Calculated properties

Within PBEsol, orthorhombic GaY (Cmcm) is found to have a density of 5.69 g/cm³, an energy above competing phases of -29 meV/atom and a states at Fermi level of 0.94 per eV per atom.
rhombohedral Zr5Sc2O13 (R3) was studied in PBEsol, where its energy of formation equals -3.5 eV per atom.
monoclinic ZnTl2Cl8 (C2/m) was studied in HSE06, where its calculated least direct gap equals 3.08 eV and its calculated band gap with spin-orbit coupling equals 2.99 eV.
Within r2SCAN+rVV10, RbScO2 (R-3m) is found to have an energy of formation of -3.0 eV per atom.
A (001) slab of monoclinic Bi5PS6 (C2/m) was studied in r2SCAN (remark: perhaps lowered by a distortion), where its surface energy equals 0.3 J/m².
Within fully quasi-harmonic phonons in HSE06 (with r2SCAN's k-mesh correction), tetragonal ZnCN2 (I-42d) is found to have a mean linear thermal expansion at 300 K in the full quasi-harmonic approximation by HSE06 of 1.5 10⁻⁶/K.
Within r2SCAN, a (10-10) slab of hexagonal AgLaF4 (P-6) (remark: may be polar) is found to have a surface energy of 0.8 J/m².
Within derived from a search for surface states (r2SCAN), triclinic Ga4Ba3O9 (P-1) is found to have a share of the crystal's semilocal gap that the face keeps of 94 %.
Within r2SCAN, the (110) surface of AgZn2InPo4 (I-42m) is found to have an adsorption energy of whole CH4 in r2SCAN of -0.08 eV.
Within r2SCAN, tetragonal PtTc2Hf3 (P4/mmm) is found to have a shear modulus of 91 GPa and a Young's modulus of 236 GPa.
A (012) slab of triclinic WZr15O32 (P1) was studied in r2SCAN (remark: may be polar), where its surface energy equals 1.3 J/m².
rhombohedral Na2SiTeO6 (R3) was studied in r2SCAN, where its volume equals 11 Å³ per atom.
Interstitial H in wurtzite-stannite Cu2HgGeS4 (Pmn21) was studied in r2SCAN, against HSE06's band edges, where its formation energy of interstitial H⁺ at the valence-band top equals 0.78 eV.
A (110) slab of orthorhombic AlMgCsF6 (Imma) was studied in r2SCAN+rVV10, where its surface energy equals 0.9 J/m².
Within r2SCAN, trigonal Ta18IrLi17O36 (P-3m1) is found to have a density of 9.87 g/cm³, an energy above competing phases of 129 meV/atom and a cohesive energy of 6.34 eV/atom.
monoclinic CrK2O3 (C2/c) was studied in HSE06, where its calculated least direct gap equals 3.53 eV.